formula; space group; theory; calculated layer band gap [eV]
Sc₂S₃ (scandium(III) sulfide); R3̄m, No. 166; HSE06; 2.99
SiP2S6; R3; HSE06; 2.82